DFT results

Ca4InO5 (I4/m) was studied in r2SCAN+rVV10, where its density equals 4.25 g/cm³, its energy above competing phases equals 124 meV/atom, its cohesive energy equals 5.40 eV/atom and its states at Fermi level equals 0.09 per eV per atom.
FeTaO4 (P2/c) was studied in hybrid DFT (HSE06), where its calculated least direct gap equals 3.69 eV and its calculated band gap with spin-orbit coupling equals 3.66 eV.
Within hybrid DFT (HSE06), CdI2-type YbI2 (P-3m1) is found to have a calculated least direct gap of 3.27 eV.
Ho2Hg3Pb3 (Pmmm, #47) was studied in DFT (r2SCAN), where its formation energy equals -0.4 eV per atom.
Mg2NiTa2O8 (C2/c, #15) was studied in DFT (r2SCAN), where its free path beyond which half of the heat is carried at 300 K by the Boltzmann equation in r2SCAN equals 38.9 nm, its share of the heat-carrying phonons' scattering that is by four-phonon collisions at 300 K by the Boltzmann equation in r2SCAN equals 4.7 % and its share of the lattice thermal conductivity in r2SCAN at 300 K that is left in grains of 50 nm equals 57.8 %.
Within DFT (r2SCAN), the (121) surface plane of MgMnTiO4 (Imma, #74) is found to have a surface energy of 1.1 J/m².
Within spin-polarised G0W0@HSE06, rock-salt NiO (start: HSE06) is found to have a margin from the conduction edge up to the lowest empty d level by G0W0 from HSE06 of 0.54 eV.
Within Boltzmann equation in r2SCAN+rVV10, Y3AuO (Pnma, #62) (temperature: 300) is found to have a mean width of the phonons, as a share of their frequency, at 300 K by the Boltzmann equation in r2SCAN of 1.64 % and a share of the lattice thermal conductivity that is tunnelling between modes at 300 K by the Boltzmann equation in r2SCAN of 7.09 %.
Within DFT (r2SCAN), the (110) surface plane of LaRhGe2 (Cmcm, #63) is found to have a surface energy of 1.2 J/m².
Sc6CN2 (C2/m, #12) (element: Sc) was studied in r2SCAN, harmonic, where its root-mean-square displacement of Sc along one axis at 298 K by r2SCAN equals 0.069 Å.
Within DFT (r2SCAN), La6Pd2Ag (P-31m, #162) is found to have a volume of 35 Å³ per atom.
Mn(IO3)2 (P21, #4) (temperature: 300, mass of: Mn, mass: 13.9) was studied in Boltzmann equation in r2SCAN+U, with Mn's mass set to 13.9 (remark: without scattering by spins), where its lattice thermal conductivity along b at 300 K by the Boltzmann equation in r2SCAN+U, with one element's mass changed equals 1.31 W/(m K) and its lattice thermal conductivity along c at 300 K by the Boltzmann equation in r2SCAN+U, with one element's mass changed equals 2.38 W/(m K).